Simulation summary

Task: estimate the revPBE+D3(BJ) result for hcp Tl.
Answer: compression modulus 31 GPa
Experimentally, it has a bulk modulus of 35.9 GPa (hcp).